DFT results

trigonal Ge2V2Te5 (space group P3m1) by PBEsol (remark: doubtful) -> DOS within ~0.4 eV of E_F 0.667 states/eV per atom, spin polarization P close to the Fermi level 81.55 %
tetragonal Lu-Mn-Al compound LuMn4Al8 (space group I4/mmm) by PET-MAD-S 1.6 (machine-learned potential) -> cell volume per atom 14.1 Å3/atom
monoclinic HfSiN2O (space group P21) by PBE -> static relative permittivity 7.4
BaAg2ZrTe4 (space group Cmm2), +1% uniaxial strain along [100] by SevenNet-l3i5 (machine-learned potential) -> cell volume per atom 35.9 Å3/atom